Calculated properties

At the r2SCAN meta-GGA level, the (010) surface of ZrTiN2 [C2/m] (4.7 Å film) shows a mean distance to the nearest neighbour of 2.092 Å, a distance between the film's outermost nuclei of 3.049 Å and a shortest distance between two atoms of 2.023 Å. According to DFT (PBEsol), Mn3FeZn2Al2 [Fmmm, no. 69] has a net magnetic moment of 1.20 μB per atom. At the TPSSh level, Zn2YIn3Ge2N8 [C2, no. 5] shows a theoretical band gap of 1.44 eV. According to TM, SrCa3Sn4O12 [Pm, no. 6] has a theoretical widest gap near the Fermi level of 2.691 eV and a theoretical gap between filled and empty levels of 2.691 eV. At the r2SCAN+rVV10 level, ZrTi5 [P-62m] shows a theoretical band gap of 0.00 eV. According to PET-MAD-S 1.6+D3(BJ) (machine-learned potential), a sheet of Pd3V2S8 [P-3m1] (2 layers) has a cleavage energy of 0.63 J/m². According to HSE06 hybrid DFT, RbBa2BiO5 [Immm, no. 71] has a volume of 18.9 Å³ per atom. At the r2SCAN meta-GGA level, a Ga_In center (next to 1 In and 11 Pd) in Pd13In3 [Amm2, no. 38] (on 1 of 6 sublattice sites) shows a density of states within about 0.4 eV of the Fermi level of 0.755 states/eV per atom. At the r2SCAN meta-GGA level, a (100)-oriented surface of Ta6CrRu [I4/mmm, no. 139] (11.2 Å slab) shows a surface energy of 2.88 J/m². At the DFT-LDA level, a 2D form of Ta2CS2 (tantalum carbosulfide) shows a work function of 5.60 eV. According to DFT (PBEsol), a (110) slab of TiRh8 (film thickness ~11 Å, {100}-oriented with respect to the parent cubic axes) has a lattice constant a of 3.788 Å, a lattice constant b of 11.38 Å, a mean distance to the nearest neighbour of 2.625 Å and a height between the outermost atoms of 9.303 Å. According to r2SCAN meta-GGA, a neutral Va_O center in LiGaO2 (lithium gallate) [I-42d, no. 122] (simulation box of 32 atoms) has a mean outward shift of the defect site's first shell of neighbours of 0.013 Å and a largest shift of a host atom of 0.273 Å.